Calculated properties

| Compound | Symmetry | Case | Theory | Remark | Surface energy [J/m²] |
|---|---|---|---|---|---|
| SrCO3 | P62 | (11-20) surface | r2SCAN | perhaps lowered by a distortion | 0.21 |
| cobalt ditelluride(104) surface | Pbca | - | r2SCAN+rVV10 | - | 0.68 |